Simulation summary

Al2PAs (F-43m) by r²SCAN => D$_{calc}$ 3.060 g/cm³, mean nearest-neighbour distance 2.399 Å, unit cell dimension a 11.15 Å
ordered Zr$_{0.5}$Ti$_{0.5}$Te$_{2}$, 2D form, biaxial strain ε$_{∥}$ = -1.2% by r²SCAN+D3(BJ)-ATM => calculated bandgap energy 0.00 eV
ordered PtS$_{0.75}$Se$_{0.75}$Te$_{0.5}$ (Pm, no. 6) by PBE+D3(BJ) => ⟨d$_{NN}$⟩ (Pt site, 6-fold coordination) 2.550 Å
ordered InSe$_{0.5}$S$_{0.5}$ (R3m, no. 160) by PET-MAD-S 1.6+D3(BJ) (machine-learned potential) => elastic stiffness constant C$_{44}$ 10.00 GPa, isotropic Poisson ratio (VRH) 0.277
PbSi$_{2}$C$_{3}$ (Imm2, no. 44), +2.4% [010] uniaxial strain by GGA-PBEsol => lowest optical-branch frequency at the BZ center (negative for an imaginary mode) 159.4 cm-1
lutetium tantalate (Pnc2, no. 30) by r²SCAN+rVV10 (remark: doubtful: it relaxed to a cell whose proportions differ from the given one's by over 8%) => lowest optical-branch frequency at the BZ center (negative for an imaginary mode) 61.33 cm-1
CrTaN2 (P4/mmm) by r²SCAN => net magnetization 0.69 μ_B/atom
gallium antimonide (Fm$\bar{3}$m, no. 225) by GGA-PBEsol => ΔH$_{f}$ 0.03 eV per atom [lab value: GaSb (F-43m): formation enthalpy -41.8 kJ/mol (298 K)]